Calculated properties

Q: What does DFT-LDA give for ThBi in #194 (remark: doubtful: it includes the strain energy of another functional's geometry)?
A: The ΔE relative to the CsCl-type structure is 105.8 meV atom⁻¹.

Q: What does r2SCAN meta-GGA give for La5As4Bi in I4/mmm (-3% uniaxial strain along [110], other dimensions held)?
A: The mean distance to the closest neighbouring atom is 3.050 Å, the shortest bond length from Bi to its first coordination sphere is 3.056 Å and the distance from Bi to its farthest first-shell neighbor is 3.285 Å.

Q: What does MACE-MPA-0 (machine-learned potential) give for ScMnRuGe2 in #119?
A: The formation energy per atom is -0.50 eV per atom.

Q: What does SevenNet-l3i5 (machine-learned potential) give for IrNi4 in #139?
A: The atomic volume is 11.8 Å^3/atom.